| crystal | space group | system | experiment | theory | remark | result |
|---|---|---|---|---|---|---|
| BAl2Sb3 | I-4m2 | - | - | DFT (PBEsol) | - | atomic volume 25.3 Å³/atom |
| InAl7N8 | P4/mmm | +3% biaxial strain in the (001) plane | - | PET-MAD-S 1.6 (machine-learned potential) | - | atomic volume 9.3 Å³/atom |
| TaBiPb₂O₆ | R3̄, No. 148 | +2% [112̄0] uniaxial strain | - | DFT (PBE) | - | unit cell dimension c 14.15 Å; density 9.568 g/cc; average nearest-neighbor distance ⟨d_NN⟩ 2.157 Å; distance from oxygen to the closest atom in its first coordination shell 2.009 Å; maximum distance from O to its first-shell neighbors 2.024 Å; mean transverse normal strain -0.676 % |
| AlFeBi₂O₆ | P4/mmm, No. 123 | - | - | DFT (PBEsol) | doubtful | largest atomic spin magnetic moment 1.921 μB |
| AlFeLa₂O₆ | P4/mmm, No. 123 | - | - | WC | doubtful | largest atomic spin magnetic moment 2.228 μB |
| AlGaIn₂S₆ | P6̄m2, No. 187 | - | - | HSE06@PBE | - | theoretical bandgap 1.30 eV |
| Bi₂NbMn | P3̄m1, No. 164 | - | - | DFT (PBE) | - | formation enthalpy 0.30 eV per atom |
| NiCoB | Fmmm, No. 69 | - | - | DFT (PBE) | - | N(E) within ~0.2 eV of E_F 0.804 states/eV per atom; spin polarization ratio near the Fermi energy -19.87 %; largest atomic spin magnetic moment 0.655 μB |
| ordered Cd₀.₅Hg₀.₅S | P4/mmm, No. 123 | - | - | DFT (PBE) | - | atomic volume 21.2 Å³/atom |
| ordered In₀.₅Al₀.₅Sb | P3m1, No. 156 | - | - | SevenNet-0 (machine-learned potential) | without LO-TO splitting | highest phonon wavenumber at q = 0 (without LO–TO splitting) 274 cm-1 |
| ZrRbCsCl₆ | F4̄3m, No. 216 | - | - | DFT-LDA | without LO-TO splitting | highest phonon wavenumber at q = 0 (without LO–TO splitting) 334 cm-1 |
| In₂LiNaTe₂ | P3̄m1, No. 164 | - | - | DFT-LDA | doubtful: it includes the strain energy of another functional's geometry | formation enthalpy -0.35 eV per atom |
| Zn₅MgO₆ | P3m1, No. 156 | +2% equibiaxial strain in (0001) | - | DFT (PBEsol) | - | strain perpendicular to the (0001) plane -2.179 % |
| ordered Cd₀.₅Hg₀.₅Se | P4̄m2, No. 115 | -3% equibiaxial strain in (001) | - | PBE0 | - | theoretical minimum vertical band gap 0.865 eV |
| SiC₃ | R3m, No. 160 | -0.75% equibiaxial strain in (0001) | - | PBE0@PBE | - | theoretical bandgap 2.89 eV |
| cubic FeLaO₃ | - | - | FeLaO3 (orthorhombic perovskite, Pnma): saturation moment per atom 0.0088 μB (single crystal, in a saturating field, weak ferromagnetic moment of canted antiferromagnet) | PW91 | - | magnetization M 0.61 Bohr magnetons per atom |
| PbSnBa₂O₆ | P4/mmm, No. 123 | at a pressure of 8 GPa | - | DFT (r2SCAN) | - | lattice parameter a 4.143 Å; unit cell dimension c 8.296 Å; density 8.123 g/cc; average nearest-neighbor distance ⟨d_NN⟩ 2.219 Å; distance from barium to the closest atom in its first coordination shell 2.903 Å; maximum distance from Ba to its first-shell neighbors 2.960 Å |
| SbTaO₄ | Cmmm, No. 65 | - | - | DFT (PBEsol) | - | conduction-band effective mass 0.41 m0 |
| MgHf2O5 | Cmcm | -0.5% biaxial strain in the (010) plane | - | DFT (PBEsol) | - | E_strained − E_unstrained 0.653 meV/atom; avg. in-plane stress (+ = tension) -1.373 GPa |
| VZr₃C₄ | Pm3̄m, No. 221 | - | - | SevenNet-0 (machine-learned potential) | - | formation enthalpy -0.56 eV per atom |
| RuMoN₂ | P6₃/mmc, No. 194 | - | - | PET-OMat-S (machine-learned potential) | - | C44 77.96 GPa |
| PbSi₂Ge₃ | I4̄m2, No. 119 | ordered I4̄m2 structure | - | PW91 | - | N(E) within ~0.4 eV of E_F 0.130 states/eV per atom |
| PbSnZr2O6 | P4/mmm | - | - | SevenNet-l3i5 (machine-learned potential) | - | C44 49.37 GPa |
| GaTe | R3m, No. 160 | - | GaTe (monoclinic, C2/m): density 5.44 g/cm³ | PBE+D3(BJ) | - | density 5.502 g/cc; average nearest-neighbor distance ⟨d_NN⟩ 2.563 Å; lattice parameter a 4.081 Å; unit cell dimension c 24.78 Å; minimum pair distance r_min around Ga sites 2.447 Å |